Relaxed structures from a DFT study of an N dangling bond (backed by two Si) near the interface of nitrided SiO2 on Si(110)

They can include metastable forms and reference structures, such as a clean host or a free molecule. Learned potentials proposed many of the starting structures, and made any amorphous part.

A reaction's end (H5N8O68Si155, charge -1), relaxed in HSE06:
236
Lattice="10.8886 0 0 0 11.5491 0 -0.726 -0.4287 31.4864" pbc="T T T"
N 3.864 2.291 0.172
Si 1.351 7.783 0.562
Si 2.539 5.644 0.705
Si 7.707 1.802 0.871
Si 2.822 9.553 0.899
Si 6.515 11.365 0.938
Si 2.508 1.949 1.049
Si 8.007 5.568 0.973
Si 6.711 7.535 0.969
Si 1.333 11.421 0.963
Si 1.105 3.842 1.093
Si 6.523 3.777 1.119
Si 7.979 9.507 1.075
Si 10.811 7.647 2.624
Si 9.319 1.799 2.687
Si 3.839 5.722 2.742
Si 9.407 5.737 2.837
Si 5.1 3.737 2.935
Si 10.632 3.752 2.941
Si 5.31 7.555 2.866
Si 3.973 9.488 2.913
Si 9.405 9.54 2.92
Si 5.201 11.458 2.888
Si 10.777 11.467 2.856
Si 3.771 1.792 3.011
Si 7.981 1.828 4.664
Si 6.612 3.767 4.738
Si 2.499 5.683 4.689
Si 7.996 5.695 4.743
Si 1.157 7.608 4.665
Si 1.162 3.733 4.808
Si 6.638 7.596 4.79
Si 2.522 9.513 4.76
Si 7.993 9.524 4.804
Si 1.162 11.444 4.825
Si 6.633 11.456 4.752
Si 2.505 1.806 4.935
Si 9.323 1.827 6.626
Si 3.884 5.67 6.618
Si 10.688 7.601 6.622
Si 5.272 3.757 6.678
Si 10.687 3.751 6.704
Si 9.334 5.673 6.68
Si 5.246 7.596 6.68
Si 3.892 9.523 6.676
Si 9.324 9.518 6.73
Si 5.267 11.443 6.688
Si 10.673 11.441 6.713
Si 3.918 1.826 6.778
Si 1.167 -0.1 8.617
Si 6.611 -0.109 8.623
Si 7.968 1.82 8.565
Si 1.172 3.742 8.606
Si 6.615 3.752 8.6
Si 2.528 5.671 8.552
Si 7.975 5.676 8.607
Si 1.165 7.595 8.556
Si 6.601 7.59 8.607
Si 2.523 9.523 8.59
Si 7.963 9.512 8.642
Si 2.536 1.82 8.669
Si -0.194 -0.109 10.532
Si 9.335 1.814 10.491
Si -0.191 3.74 10.513
Si 5.243 3.746 10.508
Si 3.876 5.667 10.483
Si 9.338 5.67 10.53
Si -0.188 7.595 10.502
Si 5.234 7.593 10.514
Si 3.877 9.517 10.515
Si 5.244 -0.112 10.554
Si 3.891 1.816 10.583
Si 9.334 9.515 10.554
Si 7.96 1.804 12.404
Si 1.165 3.73 12.429
Si 6.612 3.733 12.411
Si 2.519 5.667 12.405
Si 7.96 5.674 12.447
Si 1.16 7.594 12.439
Si 6.602 7.598 12.425
Si 2.528 9.52 12.442
Si 1.164 -0.11 12.454
Si 6.606 -0.114 12.484
Si 2.533 1.802 12.503
Si 7.97 9.514 12.479
Si 9.288 1.782 14.336
Si -0.268 3.721 14.285
Si 5.23 3.714 14.303
Si 3.922 5.662 14.29
Si 5.259 7.609 14.346
Si 3.914 9.543 14.348
Si -0.213 -0.114 14.358
Si 3.887 1.781 14.44
Si 9.312 5.667 14.378
Si -0.207 7.593 14.371
Si 9.33 9.52 14.407
Si 5.297 -0.118 14.462
Si 1.115 3.733 16.14
Si 2.496 5.623 16.133
Si 6.584 3.696 16.194
Si 1.274 7.609 16.201
Si 6.685 7.632 16.223
Si 2.541 9.572 16.239
Si 1.077 -0.131 16.32
Si 2.418 1.811 16.302
Si 7.944 1.791 16.274
Si 7.915 5.643 16.287
Si 8.074 9.518 16.407
Si 6.612 -0.165 16.468
Si 3.921 5.634 17.948
Si 5.209 7.563 17.992
Si 5.219 3.708 18.076
Si -0.169 3.775 18.063
Si 9.433 5.707 18.061
Si 0.007 7.502 18.133
Si 3.732 1.778 18.234
Si 9.317 1.874 18.167
Si 3.785 9.382 18.219
Si -0.267 -0.063 18.298
Si 5.073 -0.101 18.337
Si 9.482 9.378 18.358
O 0.913 3.968 19.303
O 6.315 4.007 19.303
H 8.454 1.942 19.379
O 3.194 5.815 19.413
O 2.749 8.896 19.421
O 5.901 7.472 19.475
O 0.691 0.252 19.596
O 9.064 5.932 19.677
N 0.65 7.087 19.746
O 8.613 9.022 19.716
O 5.602 0.394 19.871
N 3.138 1.407 19.888
Si 1.853 8.065 20.512
Si 1.638 1.049 20.625
Si 10.274 6.341 20.717
Si 4.591 1.284 20.831
Si 1.024 3.916 20.925
Si 5.978 4.032 20.895
Si 3.431 5.677 21.012
Si 5.895 7.131 21.047
O 4.927 2.842 21.094
Si 8.523 8.46 21.241
O 0.884 2.343 21.276
N 5.172 5.541 21.311
O 2.487 4.429 21.435
O 1.105 9.233 21.356
O 7.412 7.315 21.487
N -0.245 4.89 21.592
O 7.304 3.551 21.7
N 2.822 7.161 21.668
O 9.819 7.58 21.668
O 1.974 0.105 21.879
O 5.138 8.285 21.897
O 8.256 9.774 22.114
O 4.642 0.668 22.312
O 8.229 0.909 22.319
Si 1.693 10.207 22.496
Si 7.786 2.422 22.788
Si 3.792 8.117 22.776
O 3.065 9.535 23.024
Si 8.019 11.017 23.096
Si 9.981 4.517 23.16
O 9.154 3.108 23.345
O 8.944 5.661 23.631
Si 5.491 0.75 23.692
O 6.465 2.094 23.729
O 0.641 10.377 23.668
O 6.513 11.037 23.695
O 0.44 4.489 24.063
O 4.199 7.559 24.24
O 9.031 10.809 24.322
O 6.708 6.822 24.522
O 4.406 0.65 24.891
Si 8.123 6.147 24.948
Si -0.366 10.586 24.884
Si 5.294 6.978 25.295
O 0.746 6.791 25.445
Si 0.89 5.159 25.46
O 0.006 0.392 25.687
O 4.771 5.532 25.723
O 9.009 7.284 25.669
O 2.364 4.619 25.84
H 7.858 5.008 25.834
O -0.239 9.278 25.831
Si -0.414 7.705 26.175
Si 4.123 -0.089 26.314
O 5.07 10.178 26.342
O -0.255 4.683 26.494
Si 3.784 4.69 26.655
O 5.519 7.759 26.7
O 2.622 10.924 26.668
O 4.601 3.311 26.886
Si -0.451 0.74 27.201
O 8.957 0.086 27.352
O 4.57 0.856 27.519
O -0.474 2.312 27.505
Si 5.628 9.176 27.468
O 7.16 9.613 27.733
O -0.354 7.458 27.768
Si -0.198 3.86 27.871
O 3.508 5.345 28.107
Si 1.904 10.637 28.118
O 0.604 0.027 28.19
Si 4.769 2.309 28.157
O 1.491 9.098 28.392
Si 8.216 10.636 28.388
O 1.26 4.074 28.503
O 9.604 4.511 28.872
O 4.783 9.196 28.866
O 6.171 2.227 28.958
Si 0.644 7.835 28.985
O 9.366 9.734 29.061
O 3.624 2.754 29.174
Si 2.283 5.15 29.165
O 1.639 6.616 29.262
O 2.935 10.997 29.313
O 7.484 0.011 29.484
O 8.544 2.442 29.843
Si 7.228 1.53 29.991
H 1.09 1.669 30.017
Si 3.978 10.001 30.054
H 0.371 1.582 30.182
Si 9.095 3.891 30.276
N -0.115 8.027 30.534
Si 9.696 9.368 30.595
Si 3.57 3.147 30.763
N 2.645 4.649 30.75
O 8.059 4.893 31.004
O 5.015 10.823 30.967
O 3.121 9.055 31.064
O -0.566 3.603 31.25
O 5.075 3.655 31.165
H 5.127 7.139 31.239
O 8.299 9.001 31.293
O -0.512 10.684 31.255
